Simulation summary

Na₂AlInSi₄O₁₂ [#5] by PBE0@PBE => calculated lowest direct band-gap energy E_dir 6.922 eV
GeS, sheet, on the lattice of GeSe by r²SCAN => calculated lowest direct band-gap energy E_dir 2.041 eV
Al₃SbAs₂ [#156] by r²SCAN => calculated lowest direct band-gap energy E_dir 1.173 eV
Ba₂ZrTiO₆ [#225], at 20 GPa by r²SCAN => calculated lowest direct band-gap energy E_dir 3.150 eV
La₂Ti₂O₇ [#36], +2.4% shear strain between [010] and [100] by HSE => calculated lowest direct band-gap energy E_dir 4.583 eV [experiment: unstrained La2Ti2O7 (P21): optical gap 4.0 eV]
AlN, sheet by SCAN => calculated lowest direct band-gap energy E_dir 4.124 eV
ordered W₀.₅Mo₀.₅O₃ [#38], +3% uniaxial strain along [010] by LDA => calculated lowest direct band-gap energy E_dir 1.081 eV
Ag₂SiO₃ [#63] by GGA-PBEsol => calculated lowest direct band-gap energy E_dir 0.966 eV